compound & space group & functional & remark & K$_0$ [GPa] \\
\hline
tetragonal SnAgBaNaTe$_4$ & I-4, #82 & PET-OMAD-S (machine-learned potential) & doubtful: the cell is unstable against strain in DFT & 25 \\
orthorhombic ZnMg$_2$PbSeTe$_3$ & Amm2, #38 & PET-MAD-S 1.6 (machine-learned potential) & - & 42 \\
tetragonal Sc$_2$MgSe$_4$ & I-42m, #121 & GAM & - & 24 \\
monoclinic Au$_2$RbCs$_3$Sb$_2$ & Pm, #6 & DFT-PBEsol & - & 15 \\
Ti3Te & Cmcm & MACE-MPA-0 (machine-learned potential) & - & 114 \\
trigonal Sc$_2$LuS$_3$ & P-3m1, #164 & DFT-HSE06 & - & 107 \\
Pd2GeSb & Pmc21 & PET-OMAD-S (machine-learned potential) & - & 118 \\
triclinic Ga$_6$N$_2$P$_2$BiSb & P1, #1 & DFT-r2SCAN & - & 83 \\